- Ca2ScAsO6 (space group Fm-3m): DFT (LDA) calculated band gap 3.67 eV
- rhombohedral Ba6MoWO12 (space group R-3), -1% biaxial strain in the (10-10) plane: TPSS calculated band gap 2.80 eV
- orthorhombic ordered In0.2Ga0.8Sb (space group Imm2), on the lattice of InAl4Sb5: hybrid DFT (HSE06) calculated band gap 0.44 eV
- orthorhombic Ge3C (space group Imm2): rev-vdW-DF2 calculated band gap 0.00 eV